LAK on r2SCAN geometries predicts that a Ga atom (bonded to 4 O; 3.95 Å from the defect) at an O vacancy (charge +2; the missing O was bonded to 1 Ga and 3 Zn; nearest metals Ga at 2.3 Å, Zn at 2.6 Å, Zn at 3.1 Å, Zn at 3.5 Å and Ga at 3.6 Å) in underdense amorphous InGaZnO4 of density 5.53 g/cm³ (remark: such values missed their lab check; a learned potential made the glass) has a ⁷¹Ga QCC (C_Q) of 26.5 MHz.
r2SCAN+rVV10 gives AlN(10-10), with one OH on each top Al and one H on each top N, after adsorbing 6.5 HF per nm² (cell area 0.93 nm²) (remark: a rebuilt layer, which a real surface needn't reach; from a provisional projection; the starting surface has a lower form) an initial mean ICOHP of the N–Al back bonds that survive modification, for surface N that ends up lifted and bonded to 1 added H of -5.42 eV and a mean ICOHP of unbroken N–Al backbonds after surface modification (lifted surface N bound to 1 added H) of -5.38 eV.
r2SCAN with semicore states gives a Zn atom (bonded to 4 O at 1.95 to 2.02 Å) in amorphous In-Zn-O with In:Zn = 1:3 (defect-free quenched configuration #3) (remark: such values missed their lab check; a learned potential made the glass) a ⁶⁷Zn C_Q of -13.5 MHz.
r2SCAN+rVV10 gives Si-substituted Pca2₁ Hf0.5Zr0.5O2, 6.25% of cation sites ((111) film, -1% biaxial strain, one Hf15Zr15Si2O64 SQS) an average effective coordination number of O of 3.1 and a mean bond length of oxygen atoms of 2.081 angstrom.
PBE0-D3(BJ)//ωB97X-D3(BJ) predicts that the dissociative (e,2e) reaction of gas-phase OsF5 leading to neutral OsF4 and the F⁺ ion (remark: not checked against measurements; a ground state's spin is unsure) has a reaction threshold energy from thermochemistry at 0 K of 20.54 eV.
HSE06+rVV10 on r2SCAN+rVV10 geometries predicts that single Cr atom on freestanding monolayer 1H-MoTe2 with an O_Te substitutional defect in the upper face (remark: the same calculation in r2SCAN+rVV10 missed its lab check) has an E_sheet + E_free atom − E_sheet+atom at the most stable site of 1.79 eV, an energy of the transition state for crossing the sheet, with the free atom as zero of -0.08 eV, a most favorable site energy, adatom on the perfect sheet as reference of -0.68 eV and an energy relative to an adatom on the pristine sheet at the transition state for passing through of 1.02 eV.
r2SCAN predicts that an O atom (bonded to 2 Ga and 1 Zn; 3.69 Å from the defect) at interstitial H (charge +1; as a hydroxyl; nearest metals Ga at 2.5 Å, Ga at 2.5 Å, Zn at 2.6 Å, Zn at 2.9 Å and Ga at 3.1 Å) in amorphous Ga-Zn-O with Ga:Zn = 5:1 (remark: not checked against measurements; a learned potential made the glass; without the cell's charged background, about 0.2 eV higher per unit of positive charge; with the core hole its sign may differ) has an initial-state ΔBE(O 1s) vs. the O mean in the defect-free film of -0.33 eV and a ΔE_B(O 1s, initial state) with respect to the same site in the defect-free cell of 0.09 eV.
r2SCAN+rVV10 predicts that a (111) slab in vacuum with 5 cation layers cleaved from bulk cubic HfO2 (space group P-43m) (44 Å² surface cell, 2 H2O added to each of the top and bottom faces) (remark: not checked against measurements; the film left that phase as it relaxed, and what it became depends on the search; sensitive to the arrangement of H) has an avg. O bond length (O CN = 3, higher-E_vac side) of 2.10 angstrom, an average Bader charge of 3-fold cation-coordinated oxygen at the higher-vacuum-level surface of -1.31 e, an avg. O bond length (O CN = 4, higher-E_vac side) of 2.18 angstrom, an average Bader charge of 4-fold cation-coordinated oxygen at the higher-vacuum-level surface of -1.35 e, an average bond distance d_avg on the higher-vacuum-level face for OH coordinated by 1 cation of 2.04 angstrom and a mean Bader charge on OH coordinated to 1 cation on the higher-vacuum-level side of -0.65 e.
r2SCAN+rVV10 predicts that the clean Al(111) surface after uptake of 10.9 N atoms/nm² (cell area 0.83 nm²) (remark: a rebuilt layer, which a real surface needn't reach; from a provisional projection) has a mean N-Al ICOHP for added nitrogen bonded to 3 Al of -6.64 eV and an average N–Al ICOBI of added N atoms coordinated to 3 Al of 0.79.
PBEsol gives a superlattice built from repeated rutile TiO2/HfO2 (110) bilayers (alternating blocks of 2 and 1 cation planes, no applied stress, P-1, directions indexed on the ideal rutile cell, taking a ≤ b) (remark: the same calculation in r2SCAN+rVV10 missed its lab check; the rutile cell can't hold a distortion that may lower it; undoped rutile TiO2 comes out much too soft) a soft phonon frequency for polarization along a of 162 cm^-1, a b-axis soft-mode frequency of 162 cm^-1, a frequency of the c-polarised soft phonon of 75 cm^-1, a fractional soft-mode contribution to ε_ion along a of 0.50, a b-axis soft-mode contribution normalized to the b-axis ionic dielectric constant of 0.57 and a soft-mode share of the c-axis lattice permittivity of 0.19.
HSE06 on r2SCAN geometries predicts that an O atom (bonded to 3 In and 1 Zn; 2.54 Å from the defect) at interstitial H (charge -1; as H on metal; nearest metals Ga at 1.8 Å, In at 1.8 Å, Zn at 2.9 Å, In at 3.0 Å and In at 3.3 Å) in amorphous In-Ga-Zn oxide (In:Ga:Zn = 3:1:2) (remark: such values missed their lab check; a learned potential made the glass; usually not the lowest form at this charge) has an oxygen-17 quadrupolar coupling C_Q of 2.35 MHz.
rev-vdW-DF2 gives H-precovered Mo(321) (13.5 H per nm²) with adsorbed H2 (A = 1.11 nm²) a net Bader charge of the adsorbate of -0.08 e, a ΔΦ (after minus before adsorption) of -0.23 eV and a largest harmonic frequency of the adsorbed species of 3001 cm^-1.
ωB97M-V/SMD//B3LYP-D4 with 12 explicit outer waters gives the aqueous equilibrium HNCS ⇌ NCS⁻ + H⁺ (ligand, in any protonation state: thiocyanate) (remark: the method's mean absolute error on like measurements is 1.1 log units; a structure keeps a stray imaginary mode) a −log₁₀ K_a (T = 25 °C) of -2.5 and a ΔG°_rxn(25 °C) of -14.1 kJ mol⁻¹.
HSE06 predicts that the point defect H_{S} in cubic CdS [F-43m] (using elemental reference phases for the atomic chemical potentials) (remark: not checked against measurements) has a defect formation energy with E_F halfway between the VBM and CBM of 2.19 eV, a preferred defect charge q with the electron chemical potential at mid-gap of 1 e and a charge-state +1 formation energy (E_F at the VB maximum) of 1.14 eV.
DD-PBE0 on HSE06 geometries gives the point defect Sb_{Ga} in GaN (charge +1, spin 1/2, about C3v symmetry, nucleus: Ga with 4 N at 1.94 to 1.98 Å, 7.34 Å from the atom with the most spin) a ⁶⁹Ga quadrupole coupling constant of 8.84 MHz and a net unpaired spin inside the atomic Voronoi polyhedron of 0.001 electrons.
ωB97X-D3(BJ) gives the gas-phase abstraction Ir(EtCp)(chd) + OH → Ir(cyclo[C(CH2CH2)CHCHCHCH])(chd) + H2O (chd: 1,3-cyclohexadiene) an entropy of activation at 298 K and 1 bar (doublet pathway, from separated reactants) of -148.3 J/(mol K) and a ZPE(TS) − ΣZPE(isolated reactants) for the doublet path of -4.3 kJ mol⁻¹.
r2SCAN-D4//ωB97X-D3(BJ) gives the gas-phase EI fragmentation pathway SiF4(NH3) + e⁻ → [SiF4]⁺ + NH3 + 2e⁻ (remark: not checked against measurements) a reaction threshold energy from thermochemistry at 0 K of 15.07 eV.
r2SCAN+rVV10 gives wurtzite AlN doped with 50% Sc on the cation sites, with the dopants aligned in continuous columns along the c axis (fully relaxed Al24Sc24N48 supercell) (remark: this method missed its lab check) an in-plane optical dielectric constant (perpendicular to c) of 5.36 and a high-frequency dielectric constant parallel to the c axis of 5.63.
r2SCAN predicts that oxygen interstitial (O_i) in a-In-Ga-Zn-O with In:Ga:Zn = 2:1:1 (peroxo species when q = 0, r(O–In) = 2.25, 2.27, 2.28 Å and, for the partner atom, r(O′–In) = 2.15, 2.59 Å) (remark: a learned potential made the glass; not checked against measurements, and a related check on crystals missed; a single hole may be bound too weakly; one site in one model; a lower form of another sort isn't counted) has a (0/−1) acceptor level below the conduction band of 0.92 eV, a (−1/−2) double acceptor level below the conduction band of 1.21 eV, a (0/−1) acceptor level above the valence band of 0.44 eV and a (−1/−2) double acceptor level above the valence band of 0.15 eV.
harmonic transition-state theory on rev-vdW-DF2 predicts that SiH3I* → SiH2I* + H* on C49 TiSi2(021) (Si-terminated, a < c < b setting) (remark: this method missed its lab check on barriers; it probably has a faster way to split; further bonds break past the saddle) has a log10 k_fwd (s⁻¹) at 200 °C of 12.4, a log10 k_fwd (s⁻¹) at 300 °C of 12.3, a log10 k_fwd (s⁻¹) at 400 °C of 12.3, a log10 of the reverse rate coefficient in s⁻¹ per surface site at 300 °C, for unit coverages of the reacting species of 2.9 and a reactive sticking coefficient at 300 °C (log10) of -0.9.
DD-PBE0 gives the +2 charge state of the peroxide created when holes self-trap in amorphous Ga2O3 (within a few angstroms of a valence-band-edge oxygen atom, originally with gallium neighbors at 1.84, 1.92 and 2.11 Å, Fermi energy at the conduction band edge, with respect to the perfect film) (remark: a learned potential made the glass; not checked against measurements, and a related check on crystals missed; one site in one model) an E_form, charge state +2 of 5.80 eV.
RPBE gives the Σ15 (5-12)[11-2] symmetric tilt grain boundary in CsCl-type IrAl (remark: not checked against measurements) a grain boundary energy per unit area of 1.339 J m⁻².
RPBE predicts that a single Ru adatom on Co(0001) under 1.5% of biaxial tension (remark: the same calculation in r2SCAN+rVV10 missed its lab check on metal adatoms) has an adsorption energy relative to the free atom (negative = bound) of -4.207 eV.
HISS gives a substitutional chlorine impurity (Cl_O) in amorphous In-Ga-Zn-O of composition In:Ga:Zn = 2:1:2 (O site with Zn–O = 1.98 Å and In–O = 2.08, 2.09 Å before defect formation, E_F = E_CBM, chemical potentials from ½Cl2 and ½O2) (remark: a learned potential made the glass; not checked against measurements; one site in one model; the ion has left its site, so it's more like an interstitial near a neutral vacancy) an E_form, charge state -1 of 2.01 eV.
harmonic transition-state theory on RPBE//rev-vdW-DF2 gives *CH3CH2CH2CH3 → *CH3CH2CH2CH2 + *H on Al3Ti(110) (Al-terminated) a log10 of the reverse rate coefficient in s⁻¹ per surface site at 300 °C, for unit coverages of the reacting species of 4.3 and a reactive sticking coefficient at 300 °C (log10) of -20.2.
transition-state theory on optB88-vdW//r2SCAN+rVV10 gives the reaction [C6H6N]* + Ru(PhEt)(Et-chd) → [C6H6N]Ru(PhEt)* + Et-chd (Ru(PhEt)(Et-chd) = (1-ethyl-1,4-cyclohexadiene)(ethylbenzene)ruthenium) at a full inhibitor layer of aniline (bound by aniline → C6H6N* + ½ H2; 1.9 per nm²), less one molecule per cell, on clean (0001) facet of Ru (cell footprint 1.57 nm², gas pressure set to 10 Pa) (remark: not checked against measurements; a spectator ligand has slipped on or left its metal; from a constrained structure, not a true saddle; with estimated vibrations) a log10 of the net rate per site in s⁻¹ at 150 °C, ignoring competing reactions of -23.8, a log10 of the net rate per site in s⁻¹ at 250 °C, ignoring competing reactions of -16.8 and a log10 of the net rate per site in s⁻¹ at 350 °C, ignoring competing reactions of -12.0.
RPBE on rescaled r2SCAN geometries predicts that an excess hydrogen atom in a-Cu50Zr50 (one simulation box, energy maximum along the lowest-barrier percolating route, surrounded by Zr at 1.95, 1.97 and 2.00 Å, before zero-point correction) (remark: the same calculation in r2SCAN missed its lab check on diffusion barriers; for H in metallic glasses such barriers are mostly above the measured ones; a learned potential made the glass) has an activation energy for permeation per atom relative to H2 gas of -0.25 eV and a diffusion activation energy E_D of 0.45 eV.
r2SCAN+rVV10 predicts that HfCl4 adsorbed on a full inhibitor layer of ethanol (bound by EtOH + OH* → C2H5O* + H2O; 4.7 per nm²), less one molecule per cell, on amorphous Ta2O5 with 4.7 OH per nm² (1.27 nm² cell) (remark: not checked against measurements; one patch of a glass that a learned potential made; the slab has a lower form) has a molecular ΔE_ads (negative for binding) of -1.37 eV.
HSE06 predicts that antimony atom replacing selenium in a free-standing 2H-WSe2 monolayer (remark: not checked against measurements) has a neutral formation energy referenced to solid Sb and solid Se of 2.42 eV.
r2SCAN gives a Ga atom (bonded to 5 O; 3.02 Å from the defect) at interstitial H (charge +1; as a hydroxyl; nearest metals Zn at 2.3 Å, Zn at 2.5 Å, Ga at 2.5 Å, In at 2.9 Å and Ga at 3.0 Å) in amorphous phase of In-Ga-Zn-O with 1:1:2 cation stoichiometry (remark: such values missed their lab check; a learned potential made the glass) a ⁷¹Ga QCC (C_Q) of 23.3 MHz and a η_Q of 0.49.
transition-state theory on ωB97M-V//r2SCAN+rVV10 with a CCSD(T) cluster correction gives the reaction O-SiMe2(NMe2)* + H2 → O-SiHMe2* + HNMe2 (co-reactant's ligand exchange; following O-H* + SiMe2(NMe2)2 → O-SiMe2(NMe2)* + HNMe2; the grafted Si is bonded to one O of the surface) on alpha-cristobalite SiO2 (101) surface, single silanol coverage 4.9 /nm² (surface supercell of 1.63 nm²) (remark: r2SCAN+rVV10 missed its lab check on barriers) a log10 of the number of barrier crossings per second per free site from the gas at 1 Torr, 100 °C of -26.0, a log10 of the number of barrier crossings per second per free site from the gas at 1 Torr, 200 °C of -19.8, a log10 of the number of barrier crossings per second per free site from the gas at 1 Torr, 300 °C of -15.7 and a log10 of the number of barrier crossings per second per free site from the gas at 1 Torr, 400 °C of -12.8.
binary-encounter-Bethe (BEB) theory on Hartree-Fock orbitals with an ωB97M-V threshold gives gaseous CF3CHO (name: trifluoroacetaldehyde) (remark: not checked against measurements) an energy of the electron-impact ionisation cross-section maximum of 116 eV.